Simulation summary

Formula	System	Theory	⁶⁹Ga quadrupole coupling constant [MHz]	Quadrupolar asymmetry parameter ηQ	net unpaired spin inside the atomic Voronoi polyhedron [electrons]	Local s-channel spin population (PAW-sphere projection) [electrons]	d contribution to the site's PAW-sphere spin magnetisation [electrons]
α-GaN	Ag at the Ga position, charge 0, spin 1, about Cs symmetry, nucleus: Ga with 4 N at 1.92 to 1.95 Å, 3.85 Å from the atom with the most spin, mean of 2 alike	HSE06 hybrid DFT	-8.22	0.38	0.004	-0.001	0.005